Calculated properties

With PBEsol + non-self-consistent spin-orbit coupling on rescaled r2SCAN geometries, we obtain for a free-standing 0.75 nm diameter [010] nanowire of RhSi [Pnma] (10 atoms per repeat, as Rh5Si5, 300 K, current along the wire) (remark: not checked against measurements; functionals differ widely on its moments; its moments gain little, and may vanish with more k-points) a ballistic conductance for a Fermi level shift of -0.2 eV of 3.03 G₀, a ballistic conductance for a Fermi level shift of -0.1 eV of 3.20 G₀, a ballistic conductance for a Fermi level shift of +0.1 eV of 4.05 G₀ and a ballistic conductance for a Fermi level shift of +0.2 eV of 3.70 G₀.
Calculations on an Al atom (in C6H20AlN3; bonded to 3 N, and to O of the surface) of reacted Al(NMe2)3 (turned into C6H20AlN3 (with H2 from the slab, on O)) on amorphous SiO2 surface with OH at an areal density of 4.1 nm⁻² (surface coverage 0.69 nm⁻²) with r2SCAN ΔSCF on r2SCAN+rVV10 geometries (remark: not checked against measurements; one small patch, and a learned potential made the glass; the surface is metastable, as it has a lower form; other products may be lower) yield a core-level Al 2p3/2 binding-energy shift (relative to Al bonded to 3 N in gaseous Al(NMe2)3) of 1.23 eV, an initial-state part of the Al 2p3/2 shift (relative to Al bonded to 3 N in gaseous Al(NMe2)3) of 1.69 eV and a final-state (screening) part of the Al 2p3/2 shift (relative to Al bonded to 3 N in gaseous Al(NMe2)3) of -0.46 eV.